First-principles data

compound, symmetry, system, method, remark, result
La4SiO8, Pnma, -, DFT (r2SCAN), without LO-TO splitting, maximum zone-center phonon frequency (no LO-TO splitting) 903 cm-1
MgHfF6, R-3, p-type transport, r²SCAN+SOC, "The holes are so heavy that they may hop rather than move in bands, which the calculation assumes", thermoelectric power at room temperature and a carrier density of 1e+18 cm⁻³ 841 uV/K; thermoelectric power at room temperature and a carrier density of 1e+19 cm⁻³ 642 uV/K; thermoelectric power at room temperature and a carrier density of 1e+20 cm⁻³ 444 uV/K; thermoelectric power at room temperature and a carrier density of 1e+21 cm⁻³ 248 uV/K
ordered CdTe0.8S0.2, R3m, -, r²SCAN+rVV10, without LO-TO splitting, maximum zone-center phonon frequency (no LO-TO splitting) 272 cm-1
Sr2NF, R-3m, -, DFT (r2SCAN), without LO-TO splitting, maximum zone-center phonon frequency (no LO-TO splitting) 431 cm-1